Simulation summary

1. TaSi2 [#180], cobalt diffusion via vacancies, substituting for Ta, as a complex with a vacant Ta site: optB86b-vdW on r2SCAN geometries (remark: not checked against measurements) solute-vacancy binding energy (positive if they attract) 0.17 eV
2. gas-phase dissociative ionization e⁻ + Hf(MeCp)(NMe2)2 → Hf(MeCp)(NMe2)⁺ (rearranged) + NMe2 + 2 e⁻: ωB97M-V//ωB97X-D3(BJ) (remark: not checked against measurements) thermochemical threshold energy at 0 K 9.34 eV
3. aqueous conversion of [VO(C2H5NO2)(OH)2(H2O)2]⁺ (distorted octahedral, singlet, ligand bound by 1 carboxyl O, protonated at amine N) to [VO(C2H5NO2)(OH)2]⁺ (tetrahedral, singlet, ligand bound by 1 carboxyl O, protonated at amine N), balanced by liquid water; ligand, in any protonation state: glycinate: ωB97M-V/SMD//B3LYP-D4 with no outer waters (remark: not checked against measurements) standard Gibbs energy change at 25 °C -7.3 kJ/mol
4. isolated system of one neutral selenium atom and one neutral zirconium atom, most stable electronic state found, E = 0 for the dissociated atoms: scalar-relativistic Hartree-Fock (remark: not checked against measurements) interaction energy (2.2 Å apart) -2.507 eV
5. gas-phase reaction Al(OMe)3 → AlH(OMe)2 + HCHO: PBE0-D3(BJ) (remark: not checked against measurements; the saddle lies below the separated products) activation enthalpy at 298 K (one step) 195.7 kJ/mol, activation entropy at 298 K and 1 bar (one step) 7 J/(mol K)
6. aqueous Sn-O scission with HF2⁻ as the etching species (Sn(OH)3-OSn(OH)3 cluster for SnO2), no further explicit waters, etchant at 1 mol/L, a path on which the metal first binds the new group: LC-ωPBE-D3(BJ)/SMD//B3LYP-D4 (remark: this method missed its lab check; the change with temperature is unreliable; the metal has fewer neighbors than in many solids, so may react far more easily than its film; the metal may hold too few waters; with so few waters the separated reactants lie too high, so the etchant seems too reactive; ωB97M-V's barriers on metals are below measured ones; forms with a further bridge, which can be much lower, were left out) log10 of the Eyring rate per bond in s⁻¹ (80 °C, 1 mol/L of etchant) -3.2
7. clean W(110), ordered monolayer of the phosphonic acid C2H7O3P (R-PO(OH)2 → RPO3H* + ½ H2, R = ethyl), 1-molecule cell, 4.72 molecules/nm²: r2SCAN+rVV10 on rev-vdW-DF2 geometries (remark: this kind of calculation missed its lab check; such changes were mostly too negative) change in work function on coating -3.25 eV
8. alpha-quartz SiO2, arsenic–fluorine defect pair (As_Si–F_i), charge -1, spin 1/2, about C1 symmetry, nucleus: O with 1 Si at 1.60 Å and 1 As at 1.84 Å, 1.84 Å from the atom with the most spin: r2SCAN on HSE06 geometries (remark: this charge is never the stable one) quadrupole coupling eQVzz/h of ¹⁷O -5.60 MHz, net spin on the atom (in its Voronoi cell) 0.133 electrons
9. gaseous CFI2, name: fluorodiiodomethyl radical: ωB97M-V without VV10//ωB97X-D3(BJ) (remark: not checked against measurements) mean static electronic polarizability 12.6 Å³
10. H-terminated Ge(001)-(2×1) except at the reaction site, reaction PH3(g) → PH2* + H* (dissociative adsorption) at the two atoms of one dimer (bare Ge and bare Ge), surface supercell of 2.56 nm²: HSE06-D3(BJ)//r2SCAN+rVV10 with a ωB97M-V cluster correction (remark: r2SCAN+rVV10 missed its lab check on barriers) activation barrier (from the adsorbed state) 1.12 eV, transition-state energy (relative to the separated reactants) 0.14 eV, reverse barrier 1.93 eV
11. free-standing ZrO2 slab (parent phase: polar orthorhombic Pca21, orientation: (011), cation layers: 7), polar axis along c, clean surfaces: r2SCAN on r2SCAN+rVV10 geometries (remark: not checked against measurements; it may have no barrier to the lower form; only metastable) vacuum level at the polarization's positive face minus that at its negative face -1.64 eV
12. surface reaction Ir(CH2CHCH2)2* + O* ⟶ Ir(CH2CHCH2)(CH2CCH2)* + OH* on the Ir(211) slab: r2SCAN+rVV10//rev-vdW-DF2 (remark: the same calculation in rev-vdW-DF2 missed its lab check) activation barrier from the separately adsorbed reactants 1.76 eV
13. isolated system of one neutral beryllium atom and one neutral antimony atom, lowest electronic state found, interaction energy divided by the bare nuclear Coulomb repulsion: scalar-relativistic r2SCAN (remark: not checked against measurements) screening function (1.5 Å apart) 0.00307, screening function (1.6 Å apart) 0.00188, screening function (1.8 Å apart) 0.000285, screening function (2 Å apart) -0.000495, screening function (2.2 Å apart) -0.000870
14. reaction Sc(cyclo[CCHCHCHCH])(Me-amd)(Cp)* → Sc(Me-amd)(Cp)* + cyclo[CCHCHCHCH]* on Al/Sc-terminated Al3Sc(111), Me-amd: N,N'-dimethylacetamidinate: rev-vdW-DF2 Sc-C distance in the transition state (breaking bond) 3.38 Å, magnitude of the transition state's imaginary frequency (rigid slab) 47 cm-1, net Bader charge on the adsorbate in the transition state -1.12 e, zero-point correction to the forward barrier -0.01 eV
15. β-Si3N4, carbon–oxygen defect pair (C_Si–O_N), charge -2, spin 1/2, on the N site with 3 Si at a mean 1.74 Å, about C1 symmetry, nucleus: Si with 1 O at 1.64 Å, 3 N at 1.75 to 2.08 Å and 1 C at 1.95 Å, 1.95 Å from the atom with the most spin: PBEsol on HSE06 geometries (remark: the isotropic part lacks core polarization) isotropic ²⁹Si hyperfine coupling a 28.6 MHz, axial ²⁹Si hyperfine coupling b (A∥ = a + 2b) 1.03 MHz
16. an O vacancy near the interface of SiO2 on the polar faces of 4H-SiC, 5.2 Å into the amorphous SiO2 from interface 1, the Si face, (0001), of 4H-SiC against SiO2, total charge 0, reaction: Si-Si + HF → Si-F + H-Si: r2SCAN+rVV10 (remark: one path at one site in one model; not checked against measurements) energy of the initial state relative to the neutral site alone and HF in the gas -0.42 eV, energy of the transition state relative to the neutral site alone and HF in the gas 1.03 eV, energy of the final state relative to the neutral site alone and HF in the gas -2.71 eV
17. In-Ga-O in the amorphous phase (In:Ga at. ratio 1:5), O atom (bonded to 4 Ga; 3.08 Å from the defect) at interstitial H (charge -1; as a hydroxyl; nearest metals Ga at 2.3 Å, Ga at 2.4 Å, In at 2.6 Å, Ga at 2.8 Å and Ga at 3.0 Å): LAK on r2SCAN geometries (remark: such values missed their lab check; a learned potential made the glass; metals trap two of the electrons, and in HSE06 such forms are almost never as stable as charge +1) quadrupole coupling C_Q of ¹⁷O -4.02 MHz
18. gaseous TaCl2(OMe), name: dichloro(methoxo)tantalum: binary-encounter-Bethe (BEB) theory on Hartree-Fock orbitals with an ωB97M-V threshold (remark: not checked against measurements; Hartree-Fock's electronic state may differ from DFT's; spin-contaminated) total electron-impact ionization cross section at 8 eV 0.262 Å², total electron-impact ionization cross section at 10 eV 0.847 Å², total electron-impact ionization cross section at 12 eV 1.34 Å², total electron-impact ionization cross section at 15 eV 2.86 Å², total electron-impact ionization cross section at 20 eV 6.23 Å², total electron-impact ionization cross section at 30 eV 10.8 Å²
19. bare Mo(110) versus amorphous SiO2 with 4.1 OH per nm², initial uptake of bis(ethylbenzene)molybdenum after the inhibitor pyridine (100 Pa; a full layer wherever it stays), precursor at 10 Pa: transition-state theory on rev-vdW-DF2//r2SCAN+rVV10 (no better than guessing on published processes) (remark: this method missed its lab check on sticking probabilities; first steps on ideal surfaces, not a film's selectivity; one patch of a glass that a learned potential made; the limits are for a further step that takes 1 s or no time; the slab has a lower form; this approach missed its lab check on selectivity; uptake on Mo(110) may be too high; uptake on SiO2 is rough) lower limit of log10 of the uptake rate on Mo(110) over that on SiO2 (150 °C) -12.5, lower limit of log10 of the uptake rate on Mo(110) over that on SiO2 (250 °C) -10.1, lower limit of log10 of the uptake rate on Mo(110) over that on SiO2 (350 °C) -8.5, upper limit of log10 of the uptake rate on Mo(110) over that on SiO2 (150 °C) -10.1, upper limit of log10 of the uptake rate on Mo(110) over that on SiO2 (250 °C) -5.6, upper limit of log10 of the uptake rate on Mo(110) over that on SiO2 (350 °C) -2.5
20. uncovered amorphous Al2O3 surface, ligand transfer O* + SO2Cl2 → O-SO2Cl* + Cl*, which hands Cl to a top Al atom (originally bonded to 3 O), cell area 1.11 nm²: RPBE//r2SCAN+rVV10 (remark: not checked against measurements; one patch of a glass that a learned potential made) adsorption energy before reaction (negative if bound) 0.19 eV, reaction energy (from the separated reactants to the product) -1.63 eV, reaction energy (from the separated reactants to the product, at the best site found) -1.66 eV
21. clean (10-10) facet of wurtzite-structure ZnO, reaction ZnCl2(PEt3)2* + 2 H* (on O) → Zn vacancy holding 2 H + ZnCl2(PEt3)2(g) at a top Zn atom (originally bonded to 3 O), cell area 1.34 nm²: ωB97M-V//r2SCAN+rVV10 (remark: not checked against measurements) desorption energy of the etch product 3.80 eV
22. O-site F dopant in amorphous InGaZnO (In/Ga/Zn = 5/1/3), charge -1, as a fluoride ion, with two electrons trapped near it, with F bonded to Zn at 2.01 Å, Zn at 2.02 Å, In at 2.27 Å: r²SCAN (remark: a learned potential made the glass; in a larger cell the conduction band may take its electrons) highest harmonic wavenumber of the defect's atoms, with the host held 417 cm-1, Bader charge of that F -0.81 e
23. CoSi [#198], silver-for-silicon substitution: GGA-PBEsol (remark: not checked against measurements; it's magnetic in only some functionals) formation energy relative to that of Ag's most stable site (extreme Co-rich limit, where a native defect costs no energy) 0.00 eV, formation energy relative to that of Ag's most stable site (extreme Si-rich limit, where a native defect costs no energy) 2.12 eV, formation energy relative to that of Ag's most stable site (chemical potentials midway between their two extremes) 0.08 eV
24. bare Mo(110), reaction Mo(PhEt)2 → C16H19Mo* + H* (by C-H scission; Mo(PhEt)2 = bis(ethylbenzene)molybdenum) at a full inhibitor layer of (dimethylamino)trimethylsilane (bound by SiMe3(NMe2) → SiC5H14N* + ½ H2; 2.0 per nm²), less one molecule per cell,, 1.54 nm² cell, gas at 10 Pa: transition-state theory on rev-vdW-DF2//r2SCAN+rVV10 (remark: not checked against measurements; a structure isn't fully relaxed; assumes that the H is carried off; with estimated vibrations) log10 of the net rate per site in s⁻¹, ignoring competing reactions (150 °C) 4.2, log10 of the net rate per site in s⁻¹, ignoring competing reactions (250 °C) 4.1, log10 of the net rate per site in s⁻¹, ignoring competing reactions (350 °C) 4.1